extra H atom at an interstitial site near the amorphous La2O3/amorphous SiO2 interface, 1.6 Å into the amorphous La2O3 from interface 2, bonded to 1 La + 1 O at charge +1, bonded to 4 La at charge -1 by HISS (remark: one site in one model; includes a wider rearrangement of the stack; not converged with the cell's size; its depth differs with its charge; the same calculation in HSE06 missed its lab check) => (+1/-1) charge transition level above the a-La2O3 VBM 3.72 eV